Calculated properties

## CuCrS2 (P3m1)
r2SCAN results
minimum Cu–S interatomic distance: 2.20 Å
minimum Cr–S interatomic distance: 2.39 Å

## Ba$_{2}$ZnGa$_{3}$ (#69)
r2SCAN results
minimum Ga–Ga interatomic distance: 2.53 Å
minimum Zn–Ga interatomic distance: 2.55 Å
minimum Ba–Zn interatomic distance: 3.59 Å

## Cs$_{2}$TlSbCl$_{6}$ (#225)
r2SCAN+rVV10 results
minimum Sb–Cl interatomic distance: 2.63 Å
minimum Tl–Cl interatomic distance: 2.96 Å
minimum Cs–Cl interatomic distance: 3.96 Å

## Yb$_{2}$ScTaO$_{6}$ (#14)
r2SCAN results
minimum Ta–O interatomic distance: 2.01 Å
minimum Sc–O interatomic distance: 2.10 Å
minimum Yb–O interatomic distance: 2.31 Å

## NbNi$_{2}$Se$_{3}$ (#11)
r2SCAN+rVV10 results
minimum Ni–Se interatomic distance: 2.34 Å
minimum Nb–Se interatomic distance: 2.50 Å

## tetradymite (Bi$_{14}$Te$_{13}$S$_{8}$) (#148)
r2SCAN+rVV10 results
minimum Bi–S interatomic distance: 2.74 Å
minimum Bi–Te interatomic distance: 3.01 Å

## Tb$_{3}$Ni$_{6}$Al$_{2}$ (#229)
r2SCAN results
minimum Ni–Al interatomic distance: 2.46 Å
minimum Tb–Ni interatomic distance: 2.77 Å

## BaMgIn$_{3}$ (#107)
r2SCAN results
minimum Mg–In interatomic distance: 2.85 Å
minimum Ba–In interatomic distance: 3.72 Å

## Ca$_{4}$Zn$_{3}$Si (#25)
r2SCAN results
minimum Zn–Si interatomic distance: 2.52 Å
minimum Zn–Zn interatomic distance: 2.52 Å
minimum Ca–Zn interatomic distance: 3.08 Å
minimum Ca–Si interatomic distance: 3.13 Å

## LaY2Se3 (Immm)
r2SCAN+rVV10 results
minimum Y–Se interatomic distance: 2.87 Å
minimum La–Se interatomic distance: 2.93 Å

## Ba6YCu3O11 (Cm)
r2SCAN results
minimum Cu–O interatomic distance: 1.81 Å
minimum Y–O interatomic distance: 2.06 Å
minimum Ba–O interatomic distance: 2.57 Å

## C$_{18}$H$_{14}$F$_{4}$N$_{2}$O$_{2}$ (#2)
r2SCAN+rVV10 results
minimum H–O interatomic distance: 1.03 Å
minimum C–H interatomic distance: 1.08 Å
minimum C–N interatomic distance: 1.34 Å
minimum C–O interatomic distance: 1.34 Å
minimum C–F interatomic distance: 1.35 Å
minimum C–C interatomic distance: 1.38 Å

## ZnIn$_{2}$Se$_{3}$S (#1)
r2SCAN+rVV10 results
minimum Zn–S interatomic distance: 2.34 Å
minimum Zn–Se interatomic distance: 2.46 Å
minimum In–S interatomic distance: 2.49 Å

## tetragonal AuPd9Te2 (No. 123)
r2SCAN results
minimum Pd–Te interatomic distance: 2.74 Å
minimum Pd–Pd interatomic distance: 2.79 Å
minimum Pd–Au interatomic distance: 2.82 Å

## Hf$_{2}$CrPd (#123)
r2SCAN results
minimum Hf–Cr interatomic distance: 2.79 Å
minimum Hf–Pd interatomic distance: 2.87 Å

## Ti$_{3}$IrAl$_{2}$C (#227)
r2SCAN results
minimum Ti–C interatomic distance: 2.17 Å
minimum Ir–Al interatomic distance: 2.51 Å

## Y$_{2}$AuZn (#6)
r2SCAN results
minimum Au–Zn interatomic distance: 2.88 Å
minimum Y–Au interatomic distance: 2.95 Å
minimum Y–Zn interatomic distance: 3.00 Å

## Ca3SiN3F (C2/c)
r2SCAN results
minimum Si–N interatomic distance: 1.71 Å
minimum Ca–N interatomic distance: 2.32 Å
minimum Ca–F interatomic distance: 2.33 Å

## C6H16F2N2O6SU (P-1)
r2SCAN+rVV10 results
minimum N–H interatomic distance: 1.02 Å
minimum H–C interatomic distance: 1.09 Å
minimum O–S interatomic distance: 1.45 Å
minimum U–O interatomic distance: 1.78 Å
minimum H–F interatomic distance: 1.79 Å

## Rb2NaAmF6 (I4/m)
r2SCAN results
minimum Am–F interatomic distance: 2.26 Å
minimum Na–F interatomic distance: 2.28 Å
minimum Rb–F interatomic distance: 2.89 Å

## Y$_{3}$Sc$_{2}$Ga$_{3}$O$_{12}$ garnet
r2SCAN results
minimum Ga–O interatomic distance: 1.85 Å
minimum Sc–O interatomic distance: 2.09 Å
minimum Y–O interatomic distance: 2.37 Å

## Zr$_{2}$CoSi (#11)
r2SCAN results
minimum Co–Si interatomic distance: 2.40 Å
minimum Zr–Co interatomic distance: 2.65 Å

## ordered Sr$_{0.5}$Ca$_{0.5}$Po (#166)
r2SCAN+rVV10 results
minimum Ca–Po interatomic distance: 3.27 Å
minimum Sr–Po interatomic distance: 3.39 Å

## CuAu$_{2}$Zn$_{6}$ (#12)
r2SCAN results
minimum Zn–Zn interatomic distance: 2.64 Å
minimum Cu–Zn interatomic distance: 2.66 Å
minimum Au–Zn interatomic distance: 2.68 Å